K2LiCrH6 [P-3m1] | r²SCAN | field gradient Vzz (K) 1.78 ×10²¹ V/m² | field gradient's asymmetry (K) 0.00 | quadrupole coupling size (K) 2.59 MHz | highest NQR line (K) 1.29 MHz | field gradient Vzz (Li) -0.131 ×10²¹ V/m² | field gradient's asymmetry (Li) 0.00
cubic ordered Cd₀.₇₅Zn₀.₂₅O [P-43m] | r²SCAN | field gradient Vzz (Cd) 5.74 ×10²¹ V/m² | field gradient's asymmetry (Cd) 0.00 | field gradient Vzz (Zn) 0.00 ×10²¹ V/m² | field gradient Vzz (O) 1.56 ×10²¹ V/m² | field gradient's asymmetry (O) 0.00 | quadrupole coupling size (O) 0.965 MHz